Task: estimate the r2SCAN+rVV10 result for CsRb3Np2Te6 (space group C2/m, monoclinic).
Answer: band centre from the Fermi level (filled shells, Np 5f) -0.92 eV, electrons per atom (filled shells, Te 5s) 1.7, band centre from the Fermi level (filled shells, Te 5s) -10.00 eV, electrons per atom (filled shells, Te 5p) 4.7 and band centre from the Fermi level (filled shells, Te 5p) -1.49 eV

Task: estimate the r2SCAN+rVV10 result for AgSnSb2Te4 (space group P2/m, monoclinic).
Answer: band centre from the Fermi level (filled shells, Sb 5s) -9.41 eV, electrons per atom (filled shells, Sb 5p) 2.9, band centre from the Fermi level (filled shells, Sb 5p) -3.98 eV, electrons per atom (filled shells, Te 5s) 1.8, band centre from the Fermi level (filled shells, Te 5s) -11.95 eV and electrons per atom (filled shells, Te 5p) 4.3

Task: estimate the r2SCAN+rVV10 result for ZnAu2SiTe4 (space group I-42m, tetragonal).
Answer: band centre from the Fermi level (filled shells, Te 5s) -12.19 eV, electrons per atom (filled shells, Te 5p) 4.5 and band centre from the Fermi level (filled shells, Te 5p) -3.73 eV

Task: estimate the r2SCAN+rVV10 result for Cs2CaInSb2 (space group Ibam, orthorhombic).
Answer: band centre from the Fermi level (filled shells, Sb 5s) -9.29 eV, electrons per atom (filled shells, Sb 5p) 4.3 and band centre from the Fermi level (filled shells, Sb 5p) -2.31 eV

Q: What does r2SCAN give for Ti4Nb2C3P3 (space group C2/c)?
A: The band centre from the Fermi level (filled shells, P 3p) is -3.49 eV.

Task: estimate the r2SCAN result for NiInTaSe3 (space group P21/m, monoclinic).
Answer: band centre from the Fermi level (filled shells, Ta 5d) -3.69 eV, electrons per atom (filled shells, Se 4p) 4.5 and band centre from the Fermi level (filled shells, Se 4p) -4.19 eV

Q: What does r2SCAN+rVV10 give for KCuHfTeSe2 (space group P21/m, monoclinic)?
A: The band centre from the Fermi level (filled shells, Te 5s) is -11.84 eV, the electrons per atom (filled shells, Te 5p) is 4.7, the band centre from the Fermi level (filled shells, Te 5p) is -3.29 eV, the electrons per atom (filled shells, Se 4p) is 4.8 and the band centre from the Fermi level (filled shells, Se 4p) is -3.85 eV.

Q: What does r2SCAN+rVV10 give for Ba7Ga4As9 (space group Pmmn)?
A: The band centre from the Fermi level (filled shells, As 4s) is -10.03 eV, the electrons per atom (filled shells, As 4p) is 4.3 and the band centre from the Fermi level (filled shells, As 4p) is -1.89 eV.

Task: estimate the r2SCAN+rVV10 result for YScSb2 (space group Pmmn, orthorhombic).
Answer: band centre from the Fermi level (filled shells, Sb 5p) -2.39 eV

Q: What does r2SCAN give for TbRe2SiC (space group Cmcm, orthorhombic)?
A: The band centre from the Fermi level (filled shells, C 2p) is -4.23 eV.

Task: estimate the r2SCAN result for Sc6C3As (space group P21/m, monoclinic).
Answer: band centre from the Fermi level (filled shells, As 4p) -3.44 eV

Task: estimate the r2SCAN+rVV10 result for La6Ge2Bi3Te (space group C2/m).
Answer: band centre from the Fermi level (filled shells, Ge 4p) -0.73 eV, electrons per atom (filled shells, Bi 6s) 1.6, band centre from the Fermi level (filled shells, Bi 6s) -9.96 eV, electrons per atom (filled shells, Bi 6p) 3.7, band centre from the Fermi level (filled shells, Bi 6p) -1.43 eV and electrons per atom (filled shells, Te 5s) 1.6

Q: What does r2SCAN give for HfTiCSb (space group P-6m2, hexagonal)?
A: The band centre from the Fermi level (filled shells, Sb 5s) is -10.04 eV, the electrons per atom (filled shells, Sb 5p) is 3.5 and the band centre from the Fermi level (filled shells, Sb 5p) is -3.69 eV.

Task: estimate the r2SCAN result for Sc2GaC (space group P63/mmc, hexagonal).
Answer: band centre from the Fermi level (filled shells, C 2p) -1.71 eV

Q: What does r2SCAN give for InTi3S6 (space group R-3, rhombohedral)?
A: The band centre from the Fermi level (filled shells, S 3p) is -3.62 eV.

Q: What does r2SCAN+rVV10 give for Sn6AsSe3S2 (space group C2/m)?
A: The band centre from the Fermi level (filled shells, As 4p) is -3.20 eV, the electrons per atom (filled shells, Se 4p) is 4.5, the band centre from the Fermi level (filled shells, Se 4p) is -3.43 eV, the electrons per atom (filled shells, S 3p) is 4.6 and the band centre from the Fermi level (filled shells, S 3p) is -3.62 eV.